tetragonal Mg2NaRbAs2 (#99)
functional: OFR2
volume: 26.3 Å³/atom

cubic Ta3Te (#223)
functional: HSEsol+SOC
density of states within about 0.2 eV of the Fermi level: 0.470 states/eV per atom

tetragonal Co2RuW (#119)
functional: DFT-PBEsol
lowest optical phonon at the zone centre (negative if imaginary): 160.8 cm⁻¹

monoclinic VMg5O6 (#12)
functional: r2SCAN+rVV10
remark: doubtful
hole mass (harmonic mean over directions): 5.413 m_e

triclinic SnHfSe4 (#2)
functional: vdW-DF-cx
calculated band gap: 0.00 eV

orthorhombic In2Rh4NbTa3 (#38)
functional: r2SCAN+rVV10
calculated band gap: 0.00 eV

triclinic Ga (#2)
functional: DFT-PBEsol
density of states within about 0.4 eV of the Fermi level: 0.367 states/eV per atom

trigonal InCaO6I (#149)
functional: DFT-PBEsol
hole mass (harmonic mean over directions): 4.122 m_e
shear modulus (Hill average): 44.41 GPa
Young's modulus (Hill average): 115.1 GPa
elastic constant C11: 207.6 GPa
elastic constant C12: 107.1 GPa

Na2InGaH4 (Amm2), +1.6% uniaxial strain along [001]
functional: DFT-PBEsol
remark: doubtful
mean electronic relative permittivity: 7.434
long-wavelength refractive index (mean over directions): 2.727

orthorhombic Si2CN4 (#41), -1.2% uniaxial strain along [100]
functional: HISS
calculated band gap: 6.52 eV

monoclinic Al3PAsSb (#8), +6.75% shear strain between [010] and [001]
functional: DFT-r2SCAN
remark: without LO-TO splitting
top optical phonon: 419 cm-1

tetragonal Na2SCl4IBr (#79)
functional: PET-MAD-S 1.6 (machine-learned potential)
volume: 28.7 Å³/atom

tetragonal ScMg2Ge (#123)
functional: DFT-HSE06
remark: without LO-TO splitting
top optical phonon: 311 cm-1

rhombohedral TiLa2MgO6 (#148)
functional: DFT-r2SCAN
calculated smallest direct gap: 3.773 eV

orthorhombic AlWO4 (#65), +1.2% biaxial strain in the (010) plane
functional: MACE-MPA-0 (machine-learned potential)
remark: doubtful: it relaxed to a cell whose proportions differ from the given one's by over 8%
lowest optical phonon at the zone centre (negative if imaginary): 140.6 cm⁻¹

rhombohedral BiScS3 (#161)
functional: revPBE0
calculated smallest direct gap: 3.198 eV

tetragonal InTaTi2 (#123)
functional: DFT-r2SCAN
energy of formation: -0.18 eV/atom

rhombohedral ordered Mg0.5Zn0.5Se (#166)
functional: DFT (LDA)
lowest optical phonon at the zone centre (negative if imaginary): 70.91 cm⁻¹

orthorhombic GaCu3Ba2 (#25)
functional: BEEF-vdW
energy of formation: -0.19 eV/atom

rhombohedral HgPb4S3Se2 (#160)
functional: DFT-HSE06
lowest optical phonon at the zone centre (negative if imaginary): -25.98 cm⁻¹

orthorhombic ordered Sn0.125Ge0.25Si0.625 (#25)
functional: DFT-PBEsol
remark: without LO-TO splitting
top optical phonon: 460 cm-1

Cd4Se3O (P-43m)
functional: AK13
mean electron mass: 0.17 m_e

rhombohedral Al4InN3As2 (#160)
functional: MACE-MPA-0 (machine-learned potential)
volume: 15.9 Å³/atom

orthorhombic AlGa3Sb3N (#25)
functional: DFT-PBEsol
elastic Debye temperature: 279.5 K